Calculated properties

Q: What does r²SCAN+rVV10 give for CaTiO3 perovskite, 4 Ca replaced by K and 4 Ti replaced by Ta, 8 formula units (single stress-free SQS cell, P1) (remark: not checked against measurements)?
A: The mean distance between calcium and its coordinating neighbours is 2.567 Å, the minimum bond length around Ca is 2.400 Å, the effective number of nearest neighbors around Ca is 8.9, the maximum deviation of calcium from its ideal crystallographic position is 0.25 Å, the mean distance between potassium and its coordinating neighbours is 2.764 Å and the minimum bond length around K is 2.573 Å.